{"formula": "Co₂Rh₃", "sg": "R3̄m", "xc": "DFT-PBEsol", "magnetic moment per atom [μ_B/atom]": 0.76}
{"formula": "CoAu2In2", "sg": "P3m1", "xc": "r2SCAN+SOC", "magnetic moment per atom [μ_B/atom]": 0.30}
{"formula": "Co₂O₅Sr₂", "sg": "P4/mmm", "xc": "DFT (LDA)", "magnetic moment per atom [μ_B/atom]": 0.41}
{"formula": "S₂Se₂TaV", "sg": "R3m", "xc": "rMS-RPBEl", "magnetic moment per atom [μ_B/atom]": 0.17}
{"formula": "Ag₅Mn", "sg": "Cmmm", "xc": "DFT-PBEsol", "magnetic moment per atom [μ_B/atom]": 0.70}
{"formula": "FeNiPdPt", "sg": "Pmm2", "xc": "DFT-PBEsol", "magnetic moment per atom [μ_B/atom]": 1.17}
{"formula": "CaCoSb₂", "sg": "P4/nmm", "xc": "DFT-HSE06", "magnetic moment per atom [μ_B/atom]": 0.45}
{"formula": "Co2RuSi2", "sg": "R3m", "xc": "DFT (LDA)", "magnetic moment per atom [μ_B/atom]": 0.16}
{"formula": "manganese aluminum boride MAB phase", "sg": "Cmmm", "case": "FM configuration", "xc": "DFT-PBEsol", "magnetic moment per atom [μ_B/atom]": 0.12}
{"formula": "InPtU", "sg": "P6̄2m", "case": "(101̄0) biaxial strain, ε = +3%", "xc": "DFT-PBEsol", "magnetic moment per atom [μ_B/atom]": 0.74, "lab value": "unstrained InPtU (Fe2P type, P-62m): saturation moment per atom = 0.0833 μB (polycrystal, 4.2 K, spontaneous moment)"}
{"formula": "Fe₅GeW₄", "sg": "P4/mmm", "xc": "DFT (LDA)", "magnetic moment per atom [μ_B/atom]": 0.68}
{"formula": "Fe₄HfZr", "sg": "F4̄3m", "case": "-1% uniaxial strain parallel to [001]", "xc": "DFT-HSE06", "magnetic moment per atom [μ_B/atom]": 1.31}
{"formula": "MnSn₂ (manganese distannide)", "sg": "I4/mcm", "case": "(110) biaxial strain, ε = -1.2%", "xc": "DFT-PBEsol", "magnetic moment per atom [μ_B/atom]": 0.68}
{"formula": "FeCo2Ni", "sg": "P4/mmm", "case": "on the lattice of WCo2Ni", "xc": "PBEsol+SOC", "magnetic moment per atom [μ_B/atom]": 1.63}
{"formula": "ErO₈Rb₃V₂", "sg": "P3̄m1", "xc": "DFT-PBEsol", "remark": "not the ground state; doubtful: a reported test of magnetic order or of stability may not show what is said of it", "magnetic moment per atom [μ_B/atom]": 0.21}
{"formula": "CrN₃VZr", "sg": "P3m1", "case": "(0001) biaxial strain, ε = +0.75%", "xc": "DFT-PBEsol", "magnetic moment per atom [μ_B/atom]": 0.38}
{"formula": "FeSi-type chromium monogermanide", "case": "at 9 gigapascals", "xc": "TASK", "magnetic moment per atom [μ_B/atom]": 0.94}
{"formula": "Al₆Co₅Cu", "sg": "Cmmm", "xc": "DFT-HSE06", "magnetic moment per atom [μ_B/atom]": 0.37}
{"formula": "CNaO₅Pu", "sg": "P6₃/mmc", "case": "(112̄0) biaxial strain, ε = +3.6%", "xc": "PBE0", "magnetic moment per atom [μ_B/atom]": 0.38}
{"formula": "FePd₃Pt₃", "sg": "Cm", "xc": "DFT-PBEsol", "magnetic moment per atom [μ_B/atom]": 0.64}
{"formula": "FeGeO2", "sg": "Cm", "xc": "rev-vdW-DF2", "magnetic moment per atom [μ_B/atom]": 0.00}
{"formula": "As₂BaO₈V", "sg": "C2/m", "case": "biaxially strained by +1% in the (001) plane, cell otherwise fixed", "xc": "DFT-PBEsol", "magnetic moment per atom [μ_B/atom]": 0.08}
{"formula": "Al₃VZr₂", "sg": "R3̄m", "case": "ferromagnetic configuration", "xc": "DFT-HSE06", "magnetic moment per atom [μ_B/atom]": 0.30}
{"formula": "CaCoSn", "sg": "P4/nmm", "xc": "DFT-PBEsol", "magnetic moment per atom [μ_B/atom]": 0.19}
{"formula": "O₄UY", "sg": "P4/mmm", "case": "biaxially strained by +2.4% in the (001) plane, cell otherwise fixed", "xc": "PBEsol+U+SOC", "magnetic moment per atom [μ_B/atom]": 0.12}
{"formula": "CrZn", "sg": "Pm-3m", "xc": "r2SCAN-L", "magnetic moment per atom [μ_B/atom]": 0.00}
{"formula": "Ba₂HO₃V", "sg": "Immm", "xc": "Hartree-Fock", "magnetic moment per atom [μ_B/atom]": 0.00}
{"formula": "Fe₂GaInRu₄", "sg": "P4/mmm", "xc": "MGGAC", "magnetic moment per atom [μ_B/atom]": 0.89}
{"formula": "Co₂MoPt", "sg": "I4/mmm", "xc": "DFT-r2SCAN", "magnetic moment per atom [μ_B/atom]": 0.44}
{"formula": "Li₁₄Mn₂O₉", "sg": "P3̄", "case": "(0001) biaxial strain, ε = +2%", "xc": "DFT-r2SCAN", "magnetic moment per atom [μ_B/atom]": 0.40}
{"formula": "AgAl₅Co₄", "sg": "P4/mmm", "xc": "HSE03", "magnetic moment per atom [μ_B/atom]": 0.32}
{"formula": "GeMnO₄", "sg": "C2/m", "xc": "PBEsol+SOC", "magnetic moment per atom [μ_B/atom]": 0.50}